Relaxed structures from a DFT study of one O atom on free-standing monolayer h-BN with a six-atom hole (one ring)

They can include metastable forms, forms that only their symmetry keeps from distorting, and reference structures, such as a clean host or a free molecule. Many lattices were held, and may come from another functional. Learned potentials proposed many of the starting structures, and made any amorphous part.

A sheet (33 B, 33 N and 1 O atoms, net moment 2 μB), relaxed in r2SCAN+rVV10:
67
Lattice="14.9898 0 0 -7.4949 12.9816 0 0 0 14" pbc="T T F"
O -0.001 0.031 0.008
N 3.756 0.697 0.009
N 6.249 0.717 0.015
N 8.738 0.717 0.018
N 11.231 0.697 0.01
B 5.026 1.442 0.015
B 7.494 1.438 0.022
B 9.961 1.442 0.02
B 2.766 1.597 0.013
B 12.221 1.597 0.019
N -0.002 2.843 0.025
N 2.481 2.905 0.018
N 4.997 2.885 0.022
N 7.494 2.884 0.032
N 9.99 2.885 0.032
N 12.506 2.905 0.029
B -1.16 3.589 0.028
B 1.157 3.589 0.022
B 3.761 3.632 0.022
B 6.249 3.609 0.03
B 8.738 3.609 0.036
B 11.226 3.632 0.034
N 6.244 5.048 0.033
N 8.743 5.048 0.039
N -1.246 5.05 0.03
N 1.243 5.05 0.023
N 3.745 5.054 0.025
N 11.242 5.055 0.037
B -2.482 5.772 0.032
B -0.001 5.774 0.025
B 2.479 5.772 0.022
B 4.992 5.771 0.027
B 7.494 5.764 0.034
B 9.995 5.771 0.036
N -2.497 7.213 0.027
N -0.001 7.216 0.021
N 2.495 7.213 0.019
N 4.989 7.21 0.022
N 7.494 7.21 0.028
N 9.998 7.21 0.03
B -3.737 7.947 0.024
B -1.246 7.936 0.021
B 1.243 7.936 0.017
B 3.734 7.947 0.016
B 6.229 7.907 0.019
B 8.759 7.907 0.025
N -3.745 9.378 0.015
N -1.247 9.373 0.015
N 1.244 9.373 0.011
N 3.742 9.378 0.007
N 6.218 9.379 0.009
N 8.769 9.379 0.014
B 7.494 9.784 0.01
B -2.496 10.094 0.013
B -0.001 10.091 0.011
B 2.493 10.094 0.007
B -4.967 10.185 0.01
B 4.965 10.184 0.005
N -2.5 11.534 0.009
N -0.001 11.536 0.01
N 2.497 11.534 0.004
N -5.035 11.561 0.005
N 5.032 11.56 0.003
B -3.809 12.19 0.007
B -1.257 12.243 0.011
B 1.254 12.243 0.01
B 3.806 12.19 0.005

A sheet (33 B, 33 N and 1 O atoms), relaxed in r2SCAN+rVV10:
67
Lattice="14.9898 0 0 -7.4949 12.9816 0 0 0 14" pbc="T T F"
N 3.724 5.001 6.949
B 2.455 5.718 6.948
B 4.978 5.712 6.922
N 4.958 7.134 6.859
N 2.46 7.157 6.906
B 3.707 7.849 6.864
B 6.207 7.843 6.882
N 6.169 9.25 6.864
N 3.698 9.284 6.864
B 4.947 9.934 6.894
B 2.505 10.057 6.945
N 2.463 2.859 7.046
N 5.02 2.869 7.037
B 1.128 3.554 7.05
B 3.757 3.585 7.01
B 6.271 3.593 7.018
N 1.214 5.018 7
N 6.249 5.023 6.968
N 8.745 5.055 7.045
B -0.017 5.779 7.018
B 7.494 5.767 6.988
N -0.022 7.222 6.991
N 7.477 7.203 6.958
B 1.229 7.916 6.95
B -1.271 7.955 7.026
B 8.667 8.049 7.015
N -1.258 9.391 7.034
N 1.248 9.363 6.966
N 8.598 9.527 7.038
B 0.003 10.088 7.017
B 7.254 10.162 6.993
N 5.147 11.336 7.005
N 0.072 11.534 7.046
N 2.629 11.51 7.011
B 1.346 12.226 7.044
B 3.954 12.173 7.042
N 3.826 0.704 7.12
N 6.317 0.71 7.081
N 8.827 0.7 7.069
N 11.375 0.668 7.095
B 5.082 1.433 7.083
B 7.558 1.428 7.067
B 10.041 1.435 7.087
B 2.8 1.563 7.092
B 12.282 1.663 7.123
N -0.047 2.834 7.102
N 7.53 2.871 7.05
N 10.023 2.882 7.094
N 12.491 2.974 7.142
B -1.172 3.636 7.107
B 8.76 3.614 7.062
B 11.215 3.694 7.112
N -1.271 5.088 7.073
N 11.211 5.114 7.094
B -2.51 5.824 7.076
B 9.957 5.849 7.063
N -2.536 7.26 7.056
N 9.93 7.296 7.053
B -3.795 8.009 7.06
N -3.806 9.438 7.065
B -2.526 10.113 7.063
B -5.081 10.258 7.073
N -2.46 11.547 7.085
O 6.639 11.514 7.065
N -5.029 11.645 7.099
B -3.775 12.204 7.105
B -1.204 12.239 7.074
